Computed values

Crystal & Case & Functional & Remark & E_TS relative to isolated DB⁰ + H2(g) + h⁺ at the InP VBM [eV] & E_FS relative to isolated DB⁰ + H2(g) + h⁺ at the InP VBM [eV] \\
\hline
dangling orbital on indium coordinated by two P and one O in the vicinity of the interface that Al2O3 forms with the In-terminated (001) surface of InP & 0.4 Å into the InP from interface 2, the lower cation-terminated (001) face of InP against Al2O3, total charge +1, reaction: In-H + H in a bond of the channel → bare In + H2 & r²SCAN & one path at one site in one model; the bonds that change differ from those named; not checked against measurements & 0.20 & -1.19 \\